wurtzite GaN in P63mc, As on N's site next to F on N's site, charge +1, spin 1/2, about C1 symmetry, nucleus: As with 4 Ga at 2.27 to 2.31 Å, part of the defect, 2.28 Å from the atom with the most spin by DD-PBE0 on HSE06 geometries (remark: this charge is never the stable one) → ⁷⁵As nuclear quadrupole coupling constant 40.5 MHz, Voronoi atomic spin population ρ 0.027 electrons